DFT results

Compound; Symmetry; System; Functional; Remark; Result
CaNiGe (calcium nickel germanide); P4/nmm, #129; -; DFT-r2SCAN; -; net magnetization 0.0 μ_B/atom
BaMo₃Te₃ (barium molybdenum telluride); P6₃/m, #176; compare: mixture; DFT-PBEsol; -; PBEsol band gap 0.00 eV
Ca₂MgPt₃ intermetallic; R-3m, #166; -; DFT-PBEsol; -; bulk resistivity at room temperature 13 μΩ-cm
triclinic calcium arsenate fluoride apatite; -; -; at 0 K, the Pockels tensor; -; "largest clamped electro-optic coefficient 0.00 pm/V; best-direction ratio of clamped n³r to the dielectric constant along the field 0.00 pm/V; maximum n³r (clamped) 0.00 pm/V"
LiYCl₄ (lithium yttrium chloride); I4₁/a, #88; -; the Bethe-Salpeter equation (on r2SCAN's bands); -; "Eb^BSE (lowest singlet exciton) 1.273 eV; energy offset ΔE of the lowest optically bright exciton from the lowest singlet state 0.000 meV; total oscillator strength per unit volume of the lowest-energy bright exciton 0.57 per nm³; singlet–triplet exchange splitting of the lowest exciton 80.1 meV"
BaRu₂Ge₂ (barium ruthenium germanide); Fddd, #70; -; DFT-r2SCAN; -; "fraction of incident solar radiation absorbed by a flat surface 53 %; −ε1/ε2 at 633 nm 0.00; 633 nm reflectivity 44 %; visible light transmittance of a film 10 nm thick 26 %; reflectance difference between polarizations at 633 nm 14 points; ⟨ε2^inter⟩ (λ = 800–2500 nm) 23.6"
rock-salt tin monoselenide; Fm-3m, #225; (210) face; r2SCAN+rVV10; perhaps lowered by a distortion; E_surf 0.3 J/m2
Mg₃WO₆ (magnesium tungsten oxide); R3, #146; -; r2SCAN+rVV10; -; formation energy -2.8 eV/atom
BaCa₂H₆ (barium calcium hydride); P-62m, #189; -; DFT-r2SCAN; -; net magnetization 0.0 μ_B/atom
BaIr₂Si₂ (barium iridium silicide); I4/mmm, #139; -; DFT-PBEsol; -; "D_calc 9.81 g/cm3; N(EF) 0.24 per eV per atom"
Si₂OBr₆; R-3, #148; -; r2SCAN+D4; -; average volume per atom 34 Å³ per atom
CaLaSi₄ (calcium lanthanum silicide); P6/mmm, #191; -; DFT-r2SCAN; -; formation energy -0.5 eV/atom